{"compound": "P63/mmc Ti2AlC(0001) on Immm LiC(101), fit 2", "method": "r2SCAN+rVV10", "shortest nearest-neighbour distance across the interface [angstrom]": 2.05, "interface dipole (ID) [eV]": 2.83}
{"compound": "CoB(210)/WSe2(0001)", "method": "r2SCAN+rVV10", "shortest nearest-neighbour distance across the interface [angstrom]": 2.40, "interface dipole (ID) [eV]": 1.05}
{"compound": "Pt2Te3(0001)/GdAlO3(110)", "method": "r2SCAN+rVV10", "shortest nearest-neighbour distance across the interface [angstrom]": 3.14, "interface dipole (ID) [eV]": 0.0714}
{"compound": "ε-GaSe(0001)/Si(111), lattice match 2", "method": "r2SCAN+rVV10", "shortest nearest-neighbour distance across the interface [angstrom]": 2.72}
{"compound": "hexagonal NbN(10-10)/TaN(10-10) [P-6m2], lattice match 3", "method": "r2SCAN+rVV10", "shortest nearest-neighbour distance across the interface [angstrom]": 2.21}
{"compound": "ZrIr3(110)/Li3Sb(110)", "method": "r2SCAN+rVV10", "shortest nearest-neighbour distance across the interface [angstrom]": 2.48, "interface dipole (ID) [eV]": 0.656}
{"compound": "TaAs(101)/YVO4(100)", "method": "r2SCAN+rVV10", "shortest nearest-neighbour distance across the interface [angstrom]": 2.02, "interface dipole (ID) [eV]": -0.0896}
{"compound": "Cmcm SnSe(010) on P4mm BaTiO3(210)", "method": "r2SCAN+rVV10", "shortest nearest-neighbour distance across the interface [angstrom]": 2.14}
{"compound": "Na(110)/Rh2O3(001)", "method": "r2SCAN+rVV10", "shortest nearest-neighbour distance across the interface [angstrom]": 2.17, "interface dipole (ID) [eV]": -2.84}
{"compound": "C2/m Sr2Ru3O10(100) on P42/mnm GeO2(110)", "method": "r2SCAN+rVV10", "shortest nearest-neighbour distance across the interface [angstrom]": 2.60, "interface dipole (ID) [eV]": -1.55}
{"compound": "Ag(110)/SnS(100)", "method": "r2SCAN+rVV10", "shortest nearest-neighbour distance across the interface [angstrom]": 2.70, "interface dipole (ID) [eV]": 0.343}
{"compound": "Ni3N(10-11)/InN(10-10)", "method": "r2SCAN+rVV10", "shortest nearest-neighbour distance across the interface [angstrom]": 1.85, "interface dipole (ID) [eV]": -0.276}
{"compound": "Fm-3m Pb(100) on P4/nmm AgLaOS(103), fit 2", "method": "r2SCAN+rVV10", "shortest nearest-neighbour distance across the interface [angstrom]": 2.38, "interface dipole (ID) [eV]": 0.0124}
{"compound": "Pd(100)/InN(11-20), lattice match 4", "method": "r2SCAN+rVV10", "shortest nearest-neighbour distance across the interface [angstrom]": 2.05, "interface dipole (ID) [eV]": 0.388}
{"compound": "Ti3SiC2(0001)/InP(110), lattice match 3", "method": "r2SCAN+rVV10", "shortest nearest-neighbour distance across the interface [angstrom]": 2.40, "interface dipole (ID) [eV]": 0.430}
{"compound": "cubic ZrO2(111)/cubic C(100), lattice match 3", "method": "r2SCAN+rVV10", "shortest nearest-neighbour distance across the interface [angstrom]": 1.28}